Calculated properties

When stannite-type Ag₂S₄SnZn is calculated with SevenNet-l3i5+D3(BJ) (machine-learned potential), the lowest ω_opt(Γ) (< 0 if imaginary) is 45.02 1/cm.
We ran PET-OMAD-S (machine-learned potential) on N₂TaZr (space group P6̄, #174) and found that its lowest ω_opt(Γ) (< 0 if imaginary) is 167.0 1/cm.